LDA gives the (110) facet of TaRh2Ga (space group P4/mmm) (8.1 Å slab) a work function of 4.81 eV.
r²SCAN+rVV10 predicts that the (11-20) surface of Ba2NiCu (space group R3m) (8.6 Å film) has a work function of 2.49 eV.
PBEsol gives the (001) surface of Ta3Nb8 (space group C2/m) (18.6 Å film) a work function of 3.89 eV.
HSE06+D3(BJ) gives Hf3ZrSe7Te (space group P3m1) a density of states within about 0.4 eV of the Fermi level of 0.120 states/eV per atom.
PBEsol predicts that Ba2SeH2 (space group P-3m1) has a lowest optical phonon at the zone centre (negative if imaginary) of 71.57 cm⁻¹.
HISS predicts that a neutral Mo-on-Ni antisite in MoPtNi4 (space group F-43m) (24 atoms per supercell) has a density of states within about 0.4 eV of the Fermi level of 0.504 states/eV per atom.
HSE06 predicts that the (001) facet of ScGa2AlO6 (space group C2/c) (10.3 Å slab) has a calculated band gap of 4.25 eV.
HSE06 predicts that orthorhombic YTiO3 has a calculated widest gap near the Fermi level of 2.862 eV, a calculated gap between filled and empty levels of 2.102 eV and a largest spin moment on one atom of 0.733 μB. As measured, it has a band gap of 1.0 eV (perovskite, Mott insulator) and an ordered moment of 0.77 μB (powder, for Ti, low temperature, neutron diffraction).
r²SCAN+SOC gives the (001) facet of HfPtPd2 (space group Cmcm) (4.6 Å slab) (remark: doubtful: it includes the strain energy of another functional's geometry) a surface energy of 1.76 J/m2.
HSE06 gives MgCdTe2 (space group R3m) a volume of 34.6 Å³/atom.
r2SCAN gives Ir8Cu2Al5Ga (space group Amm2) a mean distance from Al to its 8 nearest neighbours of 2.585 Å.
PBEsol gives the (10-10) facet of CaNi2 (space group P6_3/mmc) (8.6 Å slab) a work function of 2.86 eV.
HSE06 predicts that a substitutional Bi impurity at the Mn site in pyrochlore Sc2Mn2O7 (1/8 substitution) has a lattice constant a of 9.698 Å, a mean distance from the doped site to its 6 nearest neighbours of 2.161 Å and a change in volume per atom of 4.675 %.
HSE06 predicts that a neutral H interstitial defect in beta-ferrous sulphate (supercell size: 48 atoms, reference: pure elements) (remark: doubtful: it includes the strain energy of another functional's geometry) has a formation energy of 2.99 eV.
LDA gives the (100) surface of YMnFeSi2 (space group I-4m2) (3.8 Å film) a work function of 3.90 eV.
MACE-MPA-0 (machine-learned potential) gives a neutral As vacancy (site 2 of 6) in GaAl6PAs6 (space group R3m) (supercell size: 42 atoms, reference: pure elements) a formation energy of 3.38 eV.
vdW-DF3-opt1 predicts that a substitutional Sb impurity at the Sn site (next to 1 Ge and 3 Si) in SnGe3Si3 (space group R3m) (25% Sb-doped) has a calculated gap between filled and empty levels of 0.000 eV.
LAK predicts that a neutral As vacancy (site 5 of 5) in Ga3Al3PAs5 (space group Pm) (supercell size: 24 atoms, reference: pure elements) (remark: doubtful: it includes the strain energy of another functional's geometry) has a formation energy of 3.63 eV.
rSCAN predicts that a neutral Al vacancy (11-fold site) in ScFeAl5 (space group P4/mmm) (supercell size: 28 atoms, reference: pure elements) (remark: doubtful: it includes the strain energy of another functional's geometry) has a formation energy of 2.59 eV.
r²SCAN+D3(BJ)-ATM gives a substitutional vanadium impurity at the Hg site (site 5 of 7) in Hg7Se2Te5 (space group P1) (1/14 substitution) a substitution energy of -0.37 eV.
PET-OMat-S (machine-learned potential) gives Ba4La4Sb3As (space group Amm2) a formation energy of -0.88 eV/atom.
HISS+SOC gives the (110) facet of RuIrCuAl (space group P4mm) (8.1 Å slab) a calculated band gap of 0.00 eV.
r2SCAN gives a substitutional Ga impurity at the In site in Sc2InN3 (space group P2/m) (1/4 substitution) a substitution energy of -0.30 eV.
r2SCAN predicts that GeScBiTe4 (space group I-4m2) has a density of 6.249 g/cm³, a mean distance to the nearest neighbour of 2.940 Å, a lattice constant a of 6.069 Å, a lattice constant c of 12.08 Å, a mean distance from Sc to its 6 nearest neighbours of 2.998 Å and a mean distance from Bi to its 6 nearest neighbours of 3.062 Å.